Formula	Case	Method	Remark	Result
breaking of the Ge-Si bond in a cluster model of SiGe, GeH₂(OH)-SiH₃, by HF with H₃O⁺ participation in the aqueous phase	adduct-free direct pathway, 1 M etchant as a preformed complex, 3 added explicit waters	LC-ωPBE-D3(BJ)/SMD//B3LYP-D4	this method missed its lab check	Gibbs energy of the transition state relative to the separated reactants (Ge-F forms, Ge-Si breaks and 3 H transfers, 25 °C) 181.1 kJ/mol; Gibbs energy of the product complex relative to the separated reactants (25 °C) -10.4 kJ/mol
zinc-blende gallium monoarsenide	(V_As–C_As) defect complex, total spin moment of 0 μB in the 0 charge state and 1 μB in the -1 charge state, with a metastable structure in the 0 charge state	DD-r2SCAN	one charge is never the lowest (negative U); such values missed their lab check	relaxation energy (charge 0, from the geometry of charge -1) 0.38 eV; Huang Rhys factor (charge 0, from the geometry of charge -1) 31; effective phonon energy (charge 0, along the 0/-1 configuration coordinate) 12 meV; relaxation energy (charge -1, from the geometry of charge 0) 0.47 eV; Huang Rhys factor (charge -1, from the geometry of charge 0) 37; effective phonon energy (charge -1, along the 0/-1 configuration coordinate) 13 meV